Fr2RbLuF6 (Fm-3m), (110) surface, 13.6 Å film; r2SCAN+D3(BJ)-ATM; surface energy γ: 0.3 J/m²
MoSi2-type Au₂Al(101) surface (I4/mmm), 9.3 Å thick layer; vdW-DF; electronic density of states near the Fermi level (within about 0.2 eV): 0.331 states/eV per atom
Ba₄In₂O (P2₁/m), C_O center, 1 out of 4; N12 (remark: doubtful: it includes the strain energy of another functional's geometry); substitutional energy: 7.8 eV
In₆TeO₁₂ (R-3), S_O center (2-fold site), 4.17% S substitution; mBJ; strong optical absorption onset E_onset at 10 μm⁻¹: 4.340 eV; reflectance at 589 nm: 9.666 %; real part of the complex refractive index at 589 nm: 1.902; 589 nm extinction coefficient: 0.000; real part of the complex refractive index at 193 nm: 2.088; 193 nm extinction coefficient: 0.412
LaYRu2Zn (Cm), Hf substituting for Y, 1 in 6; r2SCAN; electronic density of states near the Fermi level (within about 0.4 eV): 0.709 states/eV per atom
arsenic tritelluride (As₂Te₃) (C2/m); r2SCAN+D3(BJ); volume per atom: 28 Å³/atom
AgIBr₂(100) surface (C2/m), 11.0 Å thick layer; HSE06; surface energy γ: 0.0 J/m²
Sc₂NiAl₄Si₂(101) surface (I4/mmm), 7.8 Å thick layer; HSE06 (remark: doubtful: it includes the strain energy of another functional's geometry); surface energy γ: 1.5 J/m²
VTaO4 (C2/m), neutral Ta vacancy, 36-atom cell; r2SCAN; total spin magnetic moment of the cell: 7 Bohr magnetons; maximum site-projected spin moment: 1.402 Bohr magnetons
BaSrPdGa(11-20) surface (R3m), 4.4 Å thick layer; HSE06; calculated energy band gap: 0.0 eV
Hf₃S₂Te₄ (P3m1), As_Te center (site 1 of 4), 1 out of 16; LDA; electronic density of states near the Fermi level (within about 0.4 eV): 0.240 states/eV per atom
PdNi₃B₂(110) surface (Fmm2), 7.5 Å thick layer; r2SCAN (remark: doubtful: the cells may differ in a second way, such as a distortion that only some of them made, so their differences needn't come from the stated change); surface energy γ: 1.9 J/m²